First-principles data

adsorbate-free β-Si3N4(10-10), In atom (in CH3In; bonded to C, and to 2 N of the surface) of reacted InMe3 (split into CH3In (on N) and 2 × CH3 (on Si)), surface coverage 0.76 nm⁻² / r2SCAN+rVV10 (remark: other products may be lower) / length of the In–C bond: 2.12 angstrom / r(In_ads–N_surf): 2.09 angstrom / height above the topmost non-hydrogen atom of the adsorbate-free surface: 1.5 angstrom
rutile SnO2(110) hydroxylated to 4.7 terminal OH and 4.7 bridging OH per nm², In atom (in CH3In; bonded to C, and to 4 O of the surface) of the adsorbed product of the step O-H* + O-InMe2* → (O)2InMe* + CH4 (earlier: InMe3 binds at O-H and loses Me as CH4), surface coverage 0.78 nm⁻² / r2SCAN+rVV10 (remark: the product may have lower forms) / length of the In–C bond: 2.14 angstrom / shortest adsorbate–surface In–O distance: 2.23 angstrom / In-O bond length to surface (max): 2.30 angstrom / height above the topmost non-hydrogen atom of the adsorbate-free surface: 0.5 angstrom